Simulation summary

| formula | symmetry | system | method | remark | base-10 logarithm of the equilibrium number of defects per lattice site at 400 °C in the stoichiometric compound | log10 of the equilibrium defect site fraction (per lattice site) at 400 °C, 0.2 at.% Lu excess | log10 of the equilibrium defect site fraction (per lattice site) at 400 °C, 0.2 at.% Si excess |
|---|---|---|---|---|---|---|---|
| orthorhombic LuSi (lutetium monosilicide) | Cmcm | antisite–interstitial pair (Lu_Si + Si_i), most stable configuration found | r2SCAN + dilute-defect thermodynamics with r2SCAN vibrations | not checked against measurements | -46.4 | -33.7 | -54.9 |